DFT results

Ba2Zr7O16 (R-3) / r2SCAN+rVV10 / net spin moment: 0.0 μ_B/atom